First-principles data

According to DFT (r2SCAN), triclinic Cs6Tl2Pb7 in P1 has a ρ of 5.66 g/cc, a decomposition energy ΔE_d (compound minus competing phases) of 12 meV/atom and a cohesive energy (E_coh) of 2.19 eV per atom.
According to DFT (r2SCAN), PdZnAs in P-62m has a ρ of 8.23 g/cc, a decomposition energy ΔE_d (compound minus competing phases) of 335 meV/atom, a cohesive energy (E_coh) of 2.92 eV per atom and a total DOS at the Fermi energy of 0.40 per eV per atom.
According to r²SCAN+rVV10, orthorhombic Ba2ZnSb2 in Ibam has a ρ of 5.46 g/cc, a decomposition energy ΔE_d (compound minus competing phases) of -58 meV/atom and a cohesive energy (E_coh) of 3.42 eV per atom.
At the DFT-PBE level, BaCuVS4 in Ama2 shows a ρ of 3.64 g/cc and a cohesive energy (E_coh) of 4.45 eV per atom.